FePd4CoPt3 [Cm] / HSE / density of states within about 0.4 eV of the Fermi level 0.423 states/eV per atom / spin polarisation near the Fermi level -37.77 % / largest spin moment on one atom 3.759 μB
Ta2BP [P63/mmc], neutral P interstitial, 32-atom cell / GGA-PBEsol / density of states within about 0.4 eV of the Fermi level 0.292 states/eV per atom
cubic MoCr$_{4}$Pt [F$\bar{4}$3m, No. 216], W substitutional on Cr, 1 of 16 replaced / HSE (remark: doubtful: the cell isn't fully relaxed) / density of states within about 0.4 eV of the Fermi level 0.658 states/eV per atom
rhombohedral LaZr$_{4}$Se$_{8}$ [R$\bar{3}$m, No. 166], Te substitutional on Se (3-fold site), 1 of 16 replaced / LDA / density of states within about 0.4 eV of the Fermi level 0.452 states/eV per atom
tetragonal CoPt$_{5}$Ni$_{4}$ [P4/mmm, No. 123], Zn substitutional on Pt (site 2 of 3), 20% Zn-doped / LDA / density of states within about 0.4 eV of the Fermi level 1.363 states/eV per atom / spin polarisation near the Fermi level -21.06 % / net spin moment of the cell 4.078 μB / largest spin moment on one atom 1.777 μB
tetragonal Ca$_{2}$Pt$_{7}$CuP$_{3}$ [I$\bar{4}$m2, No. 119], neutral missing Pt atom (site 3 of 4), 26-atom supercell / GGA-PBEsol / density of states within about 0.4 eV of the Fermi level 0.427 states/eV per atom
rhombohedral Y$_{4}$RuIr$_{2}$ [R$\bar{3}$m, No. 166] / GGA-PBEsol / density of states within about 0.4 eV of the Fermi level 0.525 states/eV per atom
tetragonal In$_{4}$AlP$_{4}$Sb [I$\bar{4}$m2, No. 119], Se substitutional on P (next to 4 In), 1 of 12 replaced / GGA-PBEsol / density of states within about 0.4 eV of the Fermi level 0.190 states/eV per atom
Nb2CSb [R-3m] / MGGAC / density of states within about 0.4 eV of the Fermi level 0.596 states/eV per atom
tetragonal Sc$_{3}$AuO [I4/mcm, No. 140], neutral missing O atom, 30-atom supercell / r²SCAN / density of states within about 0.4 eV of the Fermi level 0.421 states/eV per atom
Ti5Se4 [I4/m], P substituting for Se, 1 in 12 / r²SCAN+SOC / density of states within about 0.4 eV of the Fermi level 0.778 states/eV per atom
2H-niobium(IV) sulfide [P6$_{3}$/mmc, No. 194], Ru substitutional on Nb, 1 of 8 replaced / LDA / density of states within about 0.4 eV of the Fermi level 0.459 states/eV per atom
orthorhombic CoSeBr [Pmmn, No. 59] / LDA / density of states within about 0.4 eV of the Fermi level 0.771 states/eV per atom / largest spin moment on one atom 0.001 μB
NbPt9Zn2 [P4/mmm], Al substituting for Zn, 1 in 4 / HSE12s / density of states within about 0.4 eV of the Fermi level 0.452 states/eV per atom
rhombohedral SnSi$_{6}$C$_{2}$Ge$_{5}$ [R3m, No. 160], Pb substitutional on Si (site 5 of 6), 1 of 18 replaced / r²SCAN+SOC / density of states within about 0.4 eV of the Fermi level 0.060 states/eV per atom
AlB2-type HfB2 [P6/mmm] / LDA / density of states within about 0.4 eV of the Fermi level 0.096 states/eV per atom
rhombohedral InBiO$_{2}$ [R$\bar{3}$m, No. 166] / LDA / density of states within about 0.4 eV of the Fermi level 0.134 states/eV per atom
trigonal TiCo$_{2}$NiSi$_{5}$ [P3m1, No. 156] / r²SCAN / density of states within about 0.4 eV of the Fermi level 0.376 states/eV per atom
trigonal Hf$_{2}$VCN$_{2}$ [P3m1, No. 156], Ta substitutional on Hf (next to 6 N), 1 of 8 replaced / r²SCAN (remark: doubtful: the cells may differ in a second way, such as a distortion that only some of them made, so their differences needn't come from the stated change) / density of states within about 0.4 eV of the Fermi level 0.359 states/eV per atom
ZrMn4In [F-43m], Sc substituting for Zr, 1 in 4 / HSE / density of states within about 0.4 eV of the Fermi level 0.408 states/eV per atom / spin polarisation near the Fermi level -36.34 % / net spin moment of the cell 60.1 μB / largest spin moment on one atom 4.179 μB
PtCuAl [P-3m1], neutral Cu vacancy (site 2 of 2), 36-atom cell / HSE / density of states within about 0.4 eV of the Fermi level 0.277 states/eV per atom
tetragonal Sr$_{2}$PtPd$_{3}$Ga$_{4}$ [P$\bar{4}$m2, No. 115] / OFR2 / density of states within about 0.4 eV of the Fermi level 0.504 states/eV per atom
Cr3Si-type triniobium aluminide, Cd substitutional on Al, 12.5% Cd-doped / GGA-PBEsol / density of states within about 0.4 eV of the Fermi level 1.234 states/eV per atom
hexagonal PdCoGe [P$\bar{6}$2m, No. 189], neutral Co antisite on the Ge site (next to 3 Co, 2 Ge and 6 Pd), 27-atom supercell / LDA (remark: not the ground state) / density of states within about 0.4 eV of the Fermi level 1.148 states/eV per atom / spin polarisation near the Fermi level -58.51 % / net spin moment of the cell 12.4 μB / largest spin moment on one atom 1.874 μB